1. hexagonal yttrium(III) hydride (#185): r2SCAN E_hull 0.0 meV per atom, cohesive energy E_c 3.50 eV atom⁻¹, density ρ 3.99 g cm⁻³; vs measured: YH3 (hexagonal, P-3c1): density = 3.946 g/cm³